Calculated properties

| Compound | Symmetry | System | observed | Functional | Electron affinity [eV] |
|---|---|---|---|---|---|
| chalcopyrite GaCuS2 | - | (110) surface, slab thickness = 7.5 Å | - | DFT-PBEsol | 3.89 |
| Ta2O5 | Cmmm | (010) surface, slab thickness = 19.5 Å | Ta2O5 (phase not stated): electron affinity 3.2 eV | PBE0@PBE | 3.71 |